Simulation summary

compound & symmetry & functional & atomic volume [Å3/atom] \\
\hline
Ca16CuSi7O32 & P1 & DFT-r2SCAN & 12.4 \\